crystal & space group & case & theory & remark & result \\
\hline
Sc2Co3Al & R-3m & Cd substituting for Al, 1 in 4 & r2SCAN & doubtful: the cells may be in different spin or electronic states, so their differences needn't come from the stated change & substitution energy -0.92 eV \\
ZrNb$_{2}$CrC$_{4}$ (11$\bar{2}$0) surface & R3m & thickness t = 7.9 Å & PBEsol & - & average nearest-neighbor distance ⟨d$_{NN}$⟩ 2.012 Å; film thickness t from the outermost nuclear positions 6.426 Å; minimum interatomic distance 1.549 Å \\
K$_{6}$InTe$_{4}$Cl & P6$_{3}$mc & Sb-on-Te substitution (4-fold site), 1 out of 8 & PET-OMat-S+D3(BJ) (machine-learned potential) & - & substitution energy 2.10 eV \\
ordered Cd$_{0.6}$Zn$_{0.4}$S$_{0.4}$Te$_{0.6}$ (11$\bar{2}$0) surface & R3m & thickness t = 4.3 Å & PBEsol & - & E$_{surf}$ 0.19 J/m² \\